r2SCAN on HSE06 geometries run on sapphire (aluminum(III) oxide), F-Ga pair (FO–GaAl), charge 0, spin 1/2, about C1 symmetry, nucleus: O with 3 Al at 1.82 to 1.94 Å and 1 Ga at 1.93 Å, 1.93 Å from the atom with the most spin (remark: this charge is never the stable one) finished: ¹⁷O nuclear quadrupole coupling e²Qq/h = 2.39 MHz, integrated spin magnetization in the atom's Voronoi volume = 0.086 electrons
r2SCAN on HSE06 geometries run on baddeleyite-type hafnium(IV) oxide, Sn-Y pair (SnHf–YHf), charge 0, spin 1/2, about C1 symmetry, nucleus: O with 3 Hf at 2.16 to 2.20 Å and 1 O at 2.23 Å, with the most spin finished: ¹⁷O nuclear quadrupole coupling e²Qq/h = -8.63 MHz, integrated spin magnetization in the atom's Voronoi volume = 0.543 electrons
r2SCAN on HSE06 geometries run on MgO (space group Fm-3m), N on O's site next to a vacancy of Mg, charge -1, spin 1, about C2v symmetry, nucleus: O with 6 Mg at 2.10 to 2.11 Å, 5.93 Å from the atom with the most spin, mean of 2 alike finished: ¹⁷O nuclear quadrupole coupling e²Qq/h = -0.16 MHz, integrated spin magnetization in the atom's Voronoi volume = 0.003 electrons
r2SCAN on HSE06 geometries run on HfSiO4 (space group I41/amd), P on Si's site next to Ti on Hf's site, charge -1, spin 1, about Cs symmetry, nucleus: O with 1 P at 1.51 Å and 1 Hf at 2.13 Å, 2.73 Å from the atom with the most spin finished: ¹⁷O nuclear quadrupole coupling e²Qq/h = -5.87 MHz, integrated spin magnetization in the atom's Voronoi volume = 0.025 electrons
r2SCAN on HSE06 geometries run on monoclinic zirconium(IV) oxide, Ti-O pair (Ti_Zr–Oᵢ), charge +1, spin 1/2, about C1 symmetry, nucleus: O with 2 Zr at 2.06 to 2.08 Å and 1 Ti at 2.10 Å, 3.2 Å from the atom with the most spin (remark: the sign means little, as η is near 1) finished: ¹⁷O nuclear quadrupole coupling e²Qq/h = -1.61 MHz
r2SCAN on HSE06 geometries run on rutile GeO2 (space group P42/mnm), Sc on Ge's site, charge 0, spin 1/2, about Cs symmetry, nucleus: O with 2 Ge at 1.95 to 1.97 Å and 1 Sc at 2.16 Å, with the most spin finished: ¹⁷O nuclear quadrupole coupling e²Qq/h = -4.00 MHz, integrated spin magnetization in the atom's Voronoi volume = 0.453 electrons
r2SCAN on HSE06 geometries run on alpha-quartz silicon(IV) oxide (space group P3₂21, no. 154), Re at the Si position (ReSi), charge 0, spin 1/2, about C2 symmetry, nucleus: O with 2 Si at 1.61 to 1.62 Å, 3.47 Å from the atom with the most spin, mean of 2 alike finished: ¹⁷O nuclear quadrupole coupling e²Qq/h = -5.26 MHz, integrated spin magnetization in the atom's Voronoi volume = 0.000 electrons
r2SCAN on HSE06 geometries run on ZnO (zinc monoxide), Ag-Na pair (AgZn–NaZn), charge 0, spin 1, about Cs symmetry, nucleus: O with 2 Zn at 1.95 Å, 1 Ag at 2.06 Å and 1 Na at 2.24 Å, 2.06 Å from the atom with the most spin finished: ¹⁷O nuclear quadrupole coupling e²Qq/h = -6.37 MHz, integrated spin magnetization in the atom's Voronoi volume = 0.359 electrons